4H-silicon carbide, Be atom occupying a C lattice site (Be(C)), 4H polytype, charge -1, spin 1/2, on the quasi-cubic site of C, about Cs symmetry, nucleus: Si with 4 C at 1.88 to 1.90 Å, 4.76 Å from the atom with the most spin, mean of 2 alike
functional: PBEsol on HSE06 geometries
remark: rough, as it's sensitive to the k-mesh; the isotropic part lacks core polarization
isotropic hyperfine interaction with the ²⁹Si nucleus: -4.34 MHz
anisotropic ²⁹Si hyperfine constant b (A∥ = a + 2b): -2.82 MHz